formula & space group & system & method & result \\
\hline
Al2S3 & - & sheet & HSE06 hybrid DFT & calculated largest energy gap near the Fermi level 4.184 eV; calculated E$_{LUMO}$ − E$_{HOMO}$ 4.184 eV \\
Zr3Pd4P4 & Immm & neutral P vacancy (8-fold site), 33-atom cell & HSE06 hybrid DFT & average DOS within approximately ±0.4 eV of the Fermi level 0.276 states/eV per atom \\